Q: What does DFT (PBEsol) give for B3 MgO?
A: The optical birefringence (extraordinary minus ordinary) is 0.000.

Q: What does DFT (PBEsol) give for zinc-blende CdTe (F-43m)?
A: The optical birefringence (extraordinary minus ordinary) is 0.000.

Task: estimate the PBE+D3(BJ) result for zinc-blende InP (F-43m).
Answer: optical birefringence (extraordinary minus ordinary) 0.000

Q: What does DFT (PBEsol) give for α-quartz GeO2 (P3221) (remark: doubtful)?
A: The optical birefringence (extraordinary minus ordinary) is 0.033.
Experiment gives it a size of the birefringence of 0.04 (hexagonal).